Simulation summary

When a Cl atom (in a molecule with no bond to the surface; bonded to 2 F) of intact adsorbed ClF3 on fluorinated monoclinic HfO₂(-111) surface (18.3 F/nm²) (areal coverage of 0.76 per square nanometer) is calculated with PBEsol ΔSCF on r2SCAN+rVV10 geometries (remark: not checked against measurements; the surface is metastable, as it has a lower form; partly dissociated, with a bond stretched by over 18%; a bond of the surface opens; less sure, as electrons probably drifted into a level that the hole pulls down; a charge-transfer final state, so the main line may lie higher; functionals disagree widely), the Cl 2p3/2 CLS relative to Cl coordinated to 3 F in an isolated ClF₃ molecule is -0.76 eV.